Simulation summary

Formula; Space group; System; Functional; Remark; Result; lab value
monoclinic Bi2NdCs3Te6; C2/m; -; HSE06 hybrid DFT; 4f levels left out; "computed band gap with spin-orbit coupling 1.58 eV; computed least direct gap with spin-orbit coupling 1.72 eV"; -
EuIn2; P63/mmc; -; r2SCAN+U; -; Curie Weiss temperature -1.8 K; -
KHgAlBr4; Imma; -; r2SCAN+rVV10; -; "quadrupole coupling size (Hg) 27.7 MHz; highest NQR line (Hg) 15.0 MHz"; -
monoclinic As2Se2S; C2/m; electrons as charge carriers; HSE06 with spin–orbit coupling; -; highest power factor over relaxation time (900 K) 34 ×10¹⁰ W/(m K² s); -
monoclinic IrCa2K2O6; C2/m; -; r2SCAN with spin–orbit coupling; -; "orbital moments (spins along [0.46 0 1], Ir) -0.032 μB; orbital moments (spins along b, Ir) -0.019 μB"; -
orthorhombic Ni5Co2Fe; Pbam; -; r2SCAN with spin–orbit coupling; -; "magnetic anisotropy constant 0.41 MJ/m³; magnetic anisotropy energy 0.028 meV per magnetic atom; magnetic anisotropy field 0.77 T; magnetic hardness parameter 0.53; bound on the energy product 367 kJ/m³"; -
tetragonal Pt4PdCoFe2; P4mm; -; r2SCAN with spin–orbit coupling; -; "orbital moments (spins along c, Co) 0.094 μB; orbital moments (spins along c, Pd) 0.025 μB; orbital moments (spins along a, Co) 0.073 μB; orbital moments (spins along a, Pd) -0.004 μB"; -
rhombohedral KTeF6; R-3m; -; r2SCAN meta-GGA; -; net moment 0.0 μB/atom; -
RbTmO2; R-3m; interstitial Rb; r2SCAN with HSE06 band edges; 4f levels left out; "transition level above valence band (+1/0) 5.12 eV; transition level below conduction band (+1/0) 0.04 eV"; -
triclinic LiCl2; P-1; -; r2SCAN+rVV10 shifted to the HSE06 gap; -; Abbe number 23; -
ordered inverse spinel zinc orthotitanate; -; Nb atom occupying a Ti lattice site (Nb_{Ti}); r2SCAN with HSE06 band edges; further charges may be stable; "transition level above valence band (+1/0) 3.63 eV; transition level below conduction band (+1/0) 0.53 eV"; -
orthorhombic Pd4La3P4; Immm; -; r2SCAN meta-GGA; -; "lowest plasmon 13.43 eV; width of hyperbolic range 0.26 eV"; -
Gd/AlN(0001) Schottky junction; -; -; r2SCAN meta-GGA; -; interface energy -0.36 J/m²; -
orthorhombic Ag2BaSiSe4; I222; -; r2SCAN+rVV10; -; "rms displacement along one axis at 0 K (Ag) 0.055 Å; rms displacement along one axis at 0 K (Ba) 0.042 Å; rms displacement along one axis at 0 K (Si) 0.049 Å; rms displacement along one axis at 0 K (Se) 0.046 Å"; -
orthorhombic PtOF2; Pca21; antisite F on the O sublattice (F_{O}); r2SCAN+rVV10 with HSE06 band edges; -; unpaired electrons (charge -1) 2; -
LaRhHg; Cmcm; -; r2SCAN meta-GGA; -; "field gradient Vzz (Hg) -27.1 ×10²¹ V/m²; field gradient's asymmetry (Hg) 0.05; quadrupole coupling size (Hg) 254 MHz; highest NQR line (Hg) 127 MHz"; -
orthorhombic PdIrNi2; Pmmm; -; r2SCAN meta-GGA; With all its spins parallel, the crystal lies 5.5 meV per spin above this order in r2SCAN, which is far less than in the model. So its spins don't follow the model, and none of these values can be relied on; "Neel temperature 269 K; mean field temperature 315 K"; -
tetragonal Y4Si2O7S3; I41/amd; holes; HSE06 hybrid DFT; -; "Seebeck coefficient at 300 K (doping 1e+20 per cm³) 154 μV/K; Seebeck coefficient at 300 K (doping 1e+21 per cm³) 58 μV/K"; -
MgC2; P42/mnm; holes; HSE06 with spin–orbit coupling; -; "highest power factor over relaxation time (300 K) 41 ×10¹⁰ W/(m K² s); highest power factor over relaxation time (600 K) 81 ×10¹⁰ W/(m K² s); highest power factor over relaxation time (900 K) 100 ×10¹⁰ W/(m K² s)"; -
orthorhombic BeGeAsP; I212121; -; HSE06 with spin–orbit coupling; -; undoped Seebeck coefficient (a, 600 K) -56 μV/K; -
orthorhombic SnGa2Ir; Cmcm; -; r2SCAN meta-GGA; -; "field gradient Vzz (Ir) 11.9 ×10²¹ V/m²; field gradient's asymmetry (Ir) 0.78; quadrupole coupling size (Ir) 235 MHz; highest NQR line (Ir) 129 MHz"; -
Ba2InNbO6; Fm-3m; O vacancy, in the growth that favours it most; r2SCAN with HSE06 band edges; further charges may be stable; formation energy with Fermi level in mid gap 0.47 eV; -
rhombohedral InBi3Te6; R3m; electrons as charge carriers; HSE06 with spin–orbit coupling; -; "highest power factor over relaxation time (300 K) 5.5 ×10¹⁰ W/(m K² s); highest power factor over relaxation time (600 K) 16 ×10¹⁰ W/(m K² s); highest power factor over relaxation time (900 K) 26 ×10¹⁰ W/(m K² s)"; -
tetragonal Ru3MnV4; P4/mmm; -; r2SCAN meta-GGA; -; "spin wave stiffness 3810 meV Å²; exchange stiffness 27 pJ/m"; -
Pb2VO2(SeO3)2Cl; P21; on the r2SCAN structure; G0W0 from r2SCAN; -; computed band gap 3.0 eV; Pb2VO2(SeO3)2Cl (monoclinic): band gap = 2.41 eV
trigonal Ir2Ru; P-3m1; 193Ir Mössbauer resonance; r2SCAN meta-GGA; -; "quadrupole splitting (Ir) 0.22 mm/s; field gradient Vzz (Ir) 1.42 ×10²¹ V/m²; field gradient's asymmetry (Ir) 0.00"; -
rhombohedral Al2Mn2V3; R-3m; -; r2SCAN meta-GGA; -; energy above hull 11 meV/atom; -
Cu2CdSiSe4; Pmn21; -; GW (G0W0 from r2SCAN); -; computed band gap 1.6 eV; -
rhombohedral MoV3Cs2F12; R-3m; -; r2SCAN meta-GGA; -; Curie Weiss temperature 114 K; -
Ru4IrGa5; P4/mmm; 193Ir Mössbauer spectrum; r2SCAN meta-GGA; -; "quadrupole splitting (Ir) -0.79 mm/s; field gradient Vzz (Ir) -5.14 ×10²¹ V/m²; field gradient's asymmetry (Ir) 0.00"; -
CaRuIrGe2; I-4m2; -; r2SCAN meta-GGA; -; "quadrupole coupling size (Ru) 30.4 MHz; highest NQR line (Ru) 9.12 MHz; field gradient Vzz (Ir) 15.6 ×10²¹ V/m²; field gradient's asymmetry (Ir) 0.00; quadrupole coupling size (Ir) 307 MHz; highest NQR line (Ir) 154 MHz"; -
rhombohedral CuCaF6; R-3m; -; HSE06 hybrid DFT; -; sizes of the largest moments within atomic spheres (Cu) 0.68 μB; -